* β-Lu₂Si₂O₇, -3% (100) biaxial strain: GGA-PBEsol strain energy Es 14.51 meV/atom, mean in-plane stress σ∥ (positive = tensile) -6.224 GPa
* Bi2 O7 Sr2 (space group No. 74), -1.6% [001] uniaxial strain: GGA-PBEsol calculated direct band gap 0.631 eV
* TiMoS3Te (space group P3m1), at 4 GPa: HSE06+D3(BJ) magnetic moment 0.15 μB/atom
* Ba3CaAg4Sn4 (space group C2): rev-vdW-DF2 (remark: doubtful: it includes the strain energy of another functional's geometry) E_mix (ref. BaAgSn and CaAgSn, both Imm2) 12.07 meV/atom
* MnFeB2 (space group Amm2), +4.5% biaxial strain in the (001) plane: LDA volume 8.2 Å³/atom
* N3 Sc4 (space group No. 221): PET-MAD-S 1.6 (machine-learned potential) speed of sound (longitudinal, polycrystalline) 9.446 km/s, speed of sound (shear waves, polycrystal) 5.970 km/s, Debye temperature from elastic constants 833.3 K
* Al1 La1 Sn1 (space group No. 129): r²SCAN (remark: doubtful: two programs disagree under PBEsol) direction-averaged Drude plasma frequency 3.245 eV, Drude plasma frequency for light polarized in the basal plane 3.643 eV
* ordered Sc₀.₅Al₀.₅N (space group No. 160): PET-OMAD-S (machine-learned potential) G_VRH 62.08 GPa, Young's modulus (Voigt–Reuss–Hill average) 165.3 GPa, C11 273.4 GPa, C12 111.6 GPa, C13 93.56 GPa, C33 325.9 GPa
* Al1 As5 Ga2 In2 (space group No. 119): r²SCAN E_f -0.45 eV/atom
* C1 La1 N2 O2 Y1 (space group No. 156), P = 20 GPa: r²SCAN volume 13.4 Å³/atom
* TiTa (space group P21/m): PET-OMat-S (machine-learned potential) E_f 0.05 eV/atom
* ordered InAs₀.₄Sb₀.₆ (space group No. 44): PET-OMAD-S (machine-learned potential) E_f -0.11 eV/atom
* Ag1 Cu1 La1 Sc1 (space group No. 216): HSEsol D(E) averaged from about 0.2 eV below to about 0.2 eV above EF 0.556 states/eV per atom
* YAl (space group Cmcm): HSE06 (remark: doubtful: it relaxed to a cell whose proportions differ from the given one's by over 8%) D(E) averaged from about 0.2 eV below to about 0.2 eV above EF 0.798 states/eV per atom, mean magnitude of the group velocity on the Fermi surface 3.680 10⁵ m/s
* In1 Se1 (space group No. 12), +1.5% (100) biaxial strain: PET-MAD-S 1.6+D3(BJ) (machine-learned potential) (remark: doubtful: it relaxed to a cell whose proportions differ from the given one's by over 8%) volume 27.5 Å³/atom
* InAl2S3 (space group C2/m): LDA (remark: doubtful) me* 0.40 mₑ
* Al4 N3 P1 (space group No. 25): LDA E_f -1.29 eV/atom
* Ca2 Mg4 S3 Te3 (space group No. 12): HSE06 calculated energy band gap 2.18 eV
* ClF (space group P21/c): rVV10 volume 18.0 Å³/atom
* Ag2 Cu1 In1 (space group No. 216): LAK D(E) averaged from about 0.2 eV below to about 0.2 eV above EF 0.255 states/eV per atom, mean magnitude of the group velocity on the Fermi surface 13.84 10⁵ m/s
* Hg5 Mg1 Se4 Te2 (space group No. 156), +2% (0001) biaxial strain: LC-ωPBE calculated energy band gap 4.19 eV
* Mg2 Ta2 Ti1 (space group No. 139): GGA-PBEsol volume 18.5 Å³/atom
* Ba2YSbO6 (space group R-3): GGA-PBEsol theoretical density 6.517 g/cm^3, mean distance to the closest neighbouring atom 2.201 Å, lattice parameter a 5.939 Å, average of the 6 shortest interatomic distances from the Y site 2.206 Å
* calcium titanate-type MgAl₂O₄, +1% [001] uniaxial strain: r²SCAN total (electronic + ionic) dielectric constant 14.1 [expt.: unstrained MgAl2O4 (spinel, Fd-3m): static permittivity = 8.3 (ceramic, at 9.3 GHz)]